Simulation summary

At the PBEsol ΔSCF on r²SCAN+rVV10 geometries level, a surface Co atom (bonded to 9 Co, and to 3 C of the adsorbate; level with the adsorbate-free surface's top heavy atom) beside intact adsorbed Mo(C6H6)2 on bare Co(0001) (coverage 1.19 per nm²) (remark: its lab check passed, but had no case like this; partly dissociated, with a bond stretched by over 18%; its calibration, in a metal, may not carry over; about the mean of a spin-split line) shows a binding energy of the Co 2p3/2 photoemission line (zero at the Fermi level, calibrated using one measured line) of 778.33 eV.